Simulation summary

- Y2CrZnC [P4/mmm, #123]: r2SCAN absorption of a small sphere in water (400 to 700 nm) 16 μm²/μm³, absorption of a small sphere in water (700 to 1350 nm) 6.0 μm²/μm³
- YIrGa5 [P4/mmm]: r2SCAN absorption of a small sphere in water (400 to 700 nm) 15 μm²/μm³, absorption of a small sphere in water (700 to 1350 nm) 5.3 μm²/μm³
- Pd2PtSb4 [C2/m, #12]: r2SCAN absorption of a small sphere in water (400 to 700 nm) 14 μm²/μm³, absorption of a small sphere in water (700 to 1350 nm) 4.2 μm²/μm³
- Ba3Pt2Zn3 [Cmcm, #63]: r2SCAN absorption of a small sphere in water (400 to 700 nm) 27 μm²/μm³, absorption of a small sphere in water (700 to 1350 nm) 6.9 μm²/μm³
- Au3Sb2 [R-3m]: r2SCAN absorption of a small sphere in water (400 to 700 nm) 7.2 μm²/μm³, absorption of a small sphere in water (700 to 1350 nm) 1.8 μm²/μm³
- Ba3In8Sn3 [Immm, #71]: r2SCAN absorption of a small sphere in water (400 to 700 nm) 13 μm²/μm³, absorption of a small sphere in water (700 to 1350 nm) 4.1 μm²/μm³
- Sc6InP2Se3 [C2/m, #12]: r2SCAN absorption of a small sphere in water (400 to 700 nm) 19 μm²/μm³, absorption of a small sphere in water (700 to 1350 nm) 9.2 μm²/μm³
- Sr2Pt4SnAs3 [P-4m2, #115]: r2SCAN absorption of a small sphere in water (400 to 700 nm) 24 μm²/μm³, absorption of a small sphere in water (700 to 1350 nm) 7.4 μm²/μm³